[PBE] H–Si–CH2–Si–OH dimers at +2% strain: ΔE(strain + steric) = -0.01 eV per dimer, ionization energy = 4.74 eV
[PBE] Cl–Si–Si–CH3 surface dimer: ΔE(strain + steric) = 0.08 eV per dimer, ionization energy = 4.81 eV